Cs2TaOBr5 (I4mm) by HSE06 hybrid DFT → calculated bandgap 3.2 eV